Calculated properties

At the DFT-r2SCAN level, triclinic MgHf₁₅C₈N₈(001) (#1) shows a non-dissociative CH₄ adsorption energy with the r2SCAN functional of -0.14 eV.
At the DFT-r2SCAN level, hexagonal La₃RuPt₂In₃(112̄1) (#189) shows a non-dissociative CH₄ adsorption energy with the r2SCAN functional of -0.16 eV.
At the DFT-r2SCAN level, the (101) surface of Pd7Se4 (P21212) shows a non-dissociative CH₄ adsorption energy with the r2SCAN functional of -0.17 eV.
According to DFT-r2SCAN, the (100) surface of Mo16Ru19Ir18Zn27 (Amm2) has a non-dissociative CH₄ adsorption energy with the r2SCAN functional of -0.06 eV.